initially bare Al(110), then modified (added Cl: 4.4 per nm²), recoil ejection of Cl from the surface, kick along the outward normal to the Cl atom, which has 1 Cl-Al bond to the surface and is outermost, 0.90 nm² cell at 0 K, one trajectory after a recoil of 4.973 eV / r2SCAN molecular dynamics / out-of-plane kinetic energy of the chlorine atom at 116.24 fs 0.70 eV